DFT results

CH3C(C)CCH/Ru(0001) adsorption system by RPBE//rev-vdW-DF2 (remark: the same calculation in rev-vdW-DF2 missed its lab check) -> E_form using CH4 gas and H2 gas as references 5.73 eV
atomic Sc adsorbed on Sc/Si-terminated ScSi(010) (axes c < a < b) by rev-vdW-DF2 (remark: this method missed its lab check; the program warned about an electronic state) -> formation energy relative to Sc(s) 1.38 eV
MoF(ads) on the mixed Mo–Si termination of tetragonal MoSi2(110) by optB88-vdW//rev-vdW-DF2 (remark: the same calculation in rev-vdW-DF2 missed its lab check) -> formation energy (reference species: Mo(s), HF(g), H2(g)) -0.14 eV
AlH3I adsorbed on Mo(110) by r2SCAN+rVV10//rev-vdW-DF2 (remark: the same calculation in rev-vdW-DF2 missed its lab check; some starts fell apart, so it may be short-lived) -> formation energy (reference species: Al(s), HI(g), H2(g)) -4.07 eV
CH2NC(CH3)NCH on Al/Co-terminated CoAl(110) by rev-vdW-DF2 (remark: this method missed its lab check) -> formation energy w.r.t. CH4(g) + NH3(g) + H2(g) 4.03 eV
NiAl (nickel monoaluminide) (Pm-3m, No. 221), neutral point defect Va_{Ni} by r2SCAN (remark: not checked against measurements) -> formation energy referenced to bulk Ni 1.06 eV
SiH2CH3 adsorbed on Si-terminated t-WSi2(112) by rev-vdW-DF2 (remark: this method missed its lab check; some starts fell apart, so it may be short-lived) -> formation energy w.r.t. CH4(g) + SiH4(g) + H2(g) -0.67 eV
c-CH(O)CHCH2CH2CHCH/Ir(211) by r2SCAN+rVV10//rev-vdW-DF2 (remark: the same calculation in rev-vdW-DF2 missed its lab check) -> formation energy w.r.t. H2O(g) + CH4(g) + H2(g) 4.92 eV
Ti(CH3CH(CH3)O)(CH3C(CH3)O) adsorbed on Si/Ti-terminated C54-TiSi2(131) (axes a < b < c) by rev-vdW-DF2 (remark: this method missed its lab check) -> formation energy ΔE_f with respect to solid titanium and gaseous CH4, H2O and H2 -0.35 eV
CH3CH2CH2C adsorbed on W(110) by rev-vdW-DF2 (remark: this method missed its lab check) -> E_form using CH4 gas and H2 gas as references 1.49 eV
Cl occupying the oxygen site in underdense a-InGaZnO4 (ρ = 5.24 g cm⁻³), O site, original bond lengths 1.82 Å (Ga), 2.15 Å (In), 2.19 Å (In), Fermi energy at the CBM, relative to ½Cl2 and ½O2 by HISS (remark: a learned potential made the glass; not checked against measurements; one site in one model) -> energy required to form the defect in charge state +1 1.82 eV
one excess H2O in molecular or dissociated (2 OH) form in a-InGaZnO (In/Ga/Zn = 3/1/2), at a site beside a void where it rests at charge 0 as two hydroxyls, with O bonded to Ga at 1.86 Å, Zn at 2.02 Å, and O bonded to In at 2.11 Å, In at 2.33 Å, Fermi level at the conduction band minimum, against water vapour by HSE06 (relaxed in HSE06) (remark: a learned potential made the glass; not checked against measurements, and a related check on crystals missed; without dispersion; one site in one model) -> energy required to form the defect in charge state 0 -1.31 eV
SiH adsorbed at the (011) face of PtSi with Si termination (axis convention b < a < c) by r2SCAN+rVV10//rev-vdW-DF2 (remark: the same calculation in rev-vdW-DF2 missed its lab check) -> E_form using SiH4 gas and H2 gas as references -0.24 eV
SiCl2N(CH3)2 adsorbed at the (011) face of IrSi with Si termination (axis convention b < a < c) by r2SCAN+rVV10//rev-vdW-DF2 (remark: the same calculation in rev-vdW-DF2 missed its lab check) -> formation energy referenced to gas-phase CH4, NH3, SiH4, HCl and H2 -2.89 eV
Al(C2H5)(dmap) adsorbed on Al-terminated θ-CuAl2(001), dmap: 1-dimethylamino-2-propoxide by r2SCAN+rVV10//rev-vdW-DF2 (remark: the same calculation in rev-vdW-DF2 missed its lab check) -> formation energy w.r.t. Al(s) + CH4(g) + H2O(g) + NH3(g) + H2(g) 3.59 eV
interstitial O in amorphous In-Ga-Zn-O with an In:Ga:Zn atomic ratio of 1:4:1, at a site where it rests at charge 0 as a peroxide ion, with O bonded to Zn at 1.96 Å, Ga at 2.08 Å, and O bonded to Ga at 1.88 Å, Zn at 2.08 Å, Fermi level at the conduction band minimum, against ½O2 by HSE06 (relaxed in HSE06) (remark: a learned potential made the glass; not checked against measurements, and a related check on crystals missed; one site in one model) -> energy required to form the defect in charge state 0 0.72 eV, energy required to form the defect in charge state -1 0.14 eV, energy required to form the defect in charge state -2 -0.99 eV
c-CCH2CH2CHCHCHCH2CH/Rh(211) by RPBE//rev-vdW-DF2 (remark: the same calculation in rev-vdW-DF2 missed its lab check) -> E_form using CH4 gas and H2 gas as references 9.06 eV
CH3C/Cu(111) adsorption system by RPBE//rev-vdW-DF2 (remark: the same calculation in rev-vdW-DF2 missed its lab check) -> E_form using CH4 gas and H2 gas as references 3.45 eV
H interstitial near SiO2 on polar-face 4H-SiC, 4.7 Å into the 4H-SiC from interface 2, the C face, (000-1), of 4H-SiC against SiO2, bonded to 1 C + 1 Si at charge +1, bonded to 3 Si at charge -1, Fermi level at the VBM of 4H-SiC, against H2 molecules by HISS (remark: one site in one model; not checked against measurements) -> formation energy of the +1 charge state 0.38 eV, formation energy of the 0 charge state 3.14 eV, formation energy of the -1 charge state 4.65 eV
interstitial F in amorphous In-Ga-Zn-O with an In:Ga:Zn atomic ratio of 10:1:1, site of a threefold-coordinated fluoride anion at charge -1, F–In distances of 2.14, 2.52 and 2.54 Å, Fermi energy at the conduction band edge, with respect to ½F2 by HSE06 (remark: a learned potential made the glass; not checked against measurements; one site in one model) -> energy required to form the defect in charge state -1 -3.11 eV
Mo(NH2)I2 adsorbed on the Mo/N-terminated (001) surface of β-Mo2N by rev-vdW-DF2 (remark: this method missed its lab check; the program warned about an electronic state) -> formation energy ΔE_f with respect to solid molybdenum and gaseous HI, NH3 and H2 -4.52 eV
Ti(N(CH3)2)2(HCl)NCl adsorbed on N/Ti-terminated TiN(100) by optB88-vdW//rev-vdW-DF2 (remark: the same calculation in rev-vdW-DF2 missed its lab check) -> formation energy w.r.t. Ti(s) + CH4(g) + NH3(g) + HCl(g) + H2(g) -2.66 eV
interstitial H near the a-HfO2/a-SiO2 interface, 3.8 Å from interface 1 in a-HfO2, bonded to 1 O for q = +1 and to 3 Hf for q = -1, E_F at the VBM of a-HfO2, relative to H2 molecules by HSE06 (remark: one site in one model; not checked against measurements) -> formation energy of the +1 charge state -3.56 eV, formation energy of the 0 charge state 2.48 eV, formation energy of the -1 charge state 4.33 eV
adsorbed CH3C(O)CHCC on Si-terminated CoSi2(111) by optB88-vdW//rev-vdW-DF2 (remark: the same calculation in rev-vdW-DF2 missed its lab check; the surface itself rearranges) -> formation energy w.r.t. CH4(g) + H2O(g) + H2(g) 5.55 eV
O-site vacancy in 1:3 In:Zn amorphous oxide (cation atomic ratio), average over sites, Fermi energy at the conduction band bottom, with respect to ½O2 by DD-PBE0 (remark: a learned potential made the glass; not checked against measurements; some of its traps are shallow in r2SCAN, and may ionise in a larger cell) -> energy required to form the defect in charge state 0 3.43 eV
SiClI2 adsorbed on Si-terminated TiSi(210) (axes b < c < a) by optB88-vdW//rev-vdW-DF2 (remark: the same calculation in rev-vdW-DF2 missed its lab check; some starts fell apart, so it may be short-lived) -> E_f (vs. HCl(g), SiH4(g), HI(g), H2(g)) -4.39 eV